Calculated properties

sphalerite ZnSe, Re_Zn by r²SCAN with HSE06 band edges (remark: a charge may not be stable) → highest stable charge 3 e
cubic In3AlAs4 (P-43m), Be_Al, an ordered alloy by DFT-HSE06 (remark: not checked against measurements) → highest stable charge 0.00 e, lowest stable charge -1 e
cubic MgZn7Se8 (F-43m), Fe_i, an ordered alloy by r²SCAN with HSE06 band edges (remark: a lower state may be missing; a further charge may be stable; a charge may not be stable) → highest stable charge 3 e
tetragonal Al2SbAs (P-4m2), S_As, an ordered alloy by DD-RSH-CAM (remark: a further charge may be stable; this method missed its lab check) → highest stable charge 1 e, lowest stable charge 0.00 e
cubic InAl3As4 (P-43m), B_As, an ordered alloy by r²SCAN with HSE06 band edges → highest stable charge 0.00 e, lowest stable charge -2 e
InAl3P4 (P-43m), Ca on In's site, an ordered alloy by DFT-HSE06 (remark: a lower state may be missing; a charge may not be stable; a further charge may be stable; not checked against measurements) → highest stable charge 1 e
zinc-blende ZnS (F-43m), interstitial Ag by r²SCAN with HSE06 band edges (remark: a lower state may be missing; a further charge may be stable) → highest stable charge 1 e, lowest stable charge -1 e
cubic Al4Sb3As (P-43m), Na_i, an ordered alloy by r²SCAN+rVV10 with HSE06 band edges (remark: a lower state may be missing) → highest stable charge 1 e, lowest stable charge 0.00 e
GaAlSb2 (P-4m2), interstitial Ni, an ordered alloy by r²SCAN+rVV10 with HSE06 band edges (remark: a lower state may be missing) → highest stable charge 1 e, lowest stable charge 0.00 e
argutite (GeO2), Be_Ge by r²SCAN with HSE06 band edges (remark: a further charge may be stable) → highest stable charge 0.00 e, lowest stable charge -2 e
monoclinic BiSbTe3 (P2/m), Hf_Sb, an ordered alloy by r²SCAN+rVV10 with HSE06 band edges (remark: a further charge may be stable; this method missed its lab check) → highest stable charge 1 e, lowest stable charge 0.00 e
yttrium aluminum garnet (Y3Al5O12), Ni_Y by r²SCAN with HSE06 band edges (remark: a further charge may be stable; this method missed its lab check) → highest stable charge 2 e, lowest stable charge -2 e
γ-InSe (R3m), interstitial Co by DD-RSH-CAM (remark: a lower state may be missing; a further charge may be stable; this method missed its lab check) → highest stable charge 2 e, lowest stable charge 0.00 e
MgZn3Se4 (P-43m), Sc on Zn's site, an ordered alloy by DFT-HSE06 (remark: a lower state may be missing; a further charge may be stable; this method missed its lab check) → highest stable charge 1 e, lowest stable charge 0.00 e
orthorhombic Sb2Se3, F_Se, on the 4c site with 3 Sb neighbours at a mean 2.87 Å by r²SCAN+rVV10 with HSE06 band edges (remark: a further charge may be stable; this method missed its lab check) → highest stable charge 1 e, lowest stable charge -1 e
tetragonal MgZnSe2 (P-4m2), Sn_Mg, an ordered alloy by DFT-HSE06 (remark: a further charge may be stable) → highest stable charge 2 e, lowest stable charge 0.00 e
CaF2 (Fm-3m), Re on Ca's site by DD-RSH-CAM (remark: a further charge may be stable; the carriers may be the host's own; a charge may not be stable) → highest stable charge 4 e
monoclinic Al7BN8 (Cm), Ag_B, an ordered alloy by DFT-HSE06 → highest stable charge 1 e, lowest stable charge -2 e
cubic GaAl3P4 (P-43m), Fe_Al, an ordered alloy by r²SCAN with HSE06 band edges (remark: this method missed its lab check) → highest stable charge 0.00 e, lowest stable charge -1 e
t-HfO2, Ni_Hf by DD-RSH-CAM (remark: a further charge may be stable; this method missed its lab check) → highest stable charge 6 e, lowest stable charge -4 e
triclinic Ge4SeS3 (P-1), Sb_S, an ordered alloy, on the 2i site with 3 Ge neighbours at a mean 2.44 Å by DFT-HSE06 (remark: a charge may not be stable; a further charge may be stable; not checked against measurements) → highest stable charge 1 e
bixbyite Y2O3, Co_i by DD-RSH-CAM (remark: a lower state may be missing; the carriers may be the host's own; a charge may not be stable; a further charge may be stable; this method missed its lab check) → highest stable charge 5 e, lowest stable charge -3 e
cubic BAs (F-43m), Pt on B's site by DFT-HSE06 → highest stable charge 1 e, lowest stable charge -1 e
tellurobismuthite (Bi2Te3), Co_Bi by DD-RSH-CAM (remark: a further charge may be stable; this method missed its lab check) → highest stable charge 0.00 e, lowest stable charge -1 e
MgZnO2 (Pmc21), Ga on Zn's site, an ordered alloy by DFT-HSE06 (remark: this method missed its lab check) → highest stable charge 1 e, lowest stable charge 0.00 e
CuAu-I GaAlAs2, Re_Al, an ordered alloy by r²SCAN with HSE06 band edges (remark: a charge may not be stable) → highest stable charge 2 e, lowest stable charge -1 e
α-GeSe (Pnma), Nb_Ge by DFT-HSE06 (remark: a charge may not be stable) → highest stable charge 2 e
zinc-blende CdS (F-43m), Ba on Cd's site by DFT-HSE06 (remark: a charge may not be stable) → highest stable charge 2 e, lowest stable charge 0.00 e
rhombohedral Bi2Se3, Hf_Bi by DD-RSH-CAM (remark: a further charge may be stable; this method missed its lab check) → highest stable charge 1 e, lowest stable charge 0.00 e
LiNbO3-type LiTaO3, Br_O by DFT-HSE06 (remark: a further charge may be stable; this method missed its lab check) → highest stable charge 5 e, lowest stable charge 0.00 e
zircon-type ZrSiO4, Mo_i by DD-RSH-CAM (remark: a lower state may be missing; this method missed its lab check) → highest stable charge 6 e, lowest stable charge -2 e
cubic Mg3CdTe4 (P-43m), Au_Cd, an ordered alloy by r²SCAN+rVV10 with HSE06 band edges (remark: a further charge may be stable; this method missed its lab check) → highest stable charge 0.00 e, lowest stable charge -1 e